DFT results

transition state in the aqueous oxidation of the Si-H bond of Si(SiH3)3-H (a cluster model of silicon) by H2O2 with HCl, 3 further explicit waters, etchant at 1 mol/L, its parts already together, one-step oxidation; at this point: Si-O forms, H-O forms, Si-H breaks, O-O breaks and H transfer by ωB97M-V/SMD//B3LYP-D4 (remark: probably too high, as this functional overestimates saddles with a long O-O bond) → Wiberg bond index (WBI) for the Si-H bond to the departing group 0.68, IAO charge on the central Si atom 0.05 e, IAO atomic charge on the departing H atom -0.01 e, Wiberg bond order (WBO) of the forming silicon–oxygen bond 0.11
the intermediate in the aqueous oxidation of the Si-H bond of Si(OSiH3)(SiH3)2-H (a cluster model of silicon's native oxide) by peracetic acid, 3 further explicit waters, etchant at 1 mol/L, multistep oxidation; at this point: adduct by ωB97M-V/SMD//B3LYP-D4 → Wiberg bond index (WBI) for the Si-H bond to the departing group 0.89, IAO charge on the central Si atom 0.69 e, IAO atomic charge on the departing H atom -0.17 e
first transition state in the aqueous oxidation of the Si-H bond of Si(GeH3)3-H (a cluster model of SiGe) by HO2⁻, 3 further explicit waters, etchant at 1 mol/L, multistep oxidation; at this point: Si-O forms by ωB97M-V/SMD//B3LYP-D4 → Wiberg bond index (WBI) for the Si-H bond to the departing group 0.84, IAO charge on the central Si atom 0.25 e, IAO atomic charge on the departing H atom -0.22 e, Wiberg bond order (WBO) of the forming silicon–oxygen bond 0.17
first transition state in the aqueous cleavage of the Si-H bond of SiH(SiH3)2-H (a cluster model of silicon) by F⁻, 3 further explicit waters, etchant at 1 mol/L, associative path; at this point: Si-F forms by ωB97M-V/SMD//B3LYP-D4 → Wiberg bond index (WBI) for the Si-H bond to the departing group 0.93, IAO charge on the central Si atom 0.38 e, IAO atomic charge on the departing H atom -0.14 e, Wiberg bond order (WBO) of the forming silicon–fluorine bond 0.16
first transition state in the aqueous cleavage of the Si-H bond of Si(GeH3)(OH)2-H (a cluster model of SiGe) by water, 3 further explicit waters, in pure water, associative path; at this point: Si-O forms and 2 H transfers by ωB97M-V/SMD//B3LYP-D4 → Wiberg bond index (WBI) for the Si-H bond to the departing group 0.82, IAO charge on the central Si atom 1.36 e, IAO atomic charge on the departing H atom -0.23 e, Wiberg bond order (WBO) of the forming silicon–oxygen bond 0.51